DFT results

Rb2Al2As2O7 (P-3m1)
functional: r²SCAN
hole mass (in the ab plane): 7.2 m_e
hole mass (along c): 11 m_e

NiAs-type MgTe
functional: r2SCAN+rVV10
hole mass (in the ab plane): 1.7 m_e
hole mass (along c): 0.23 m_e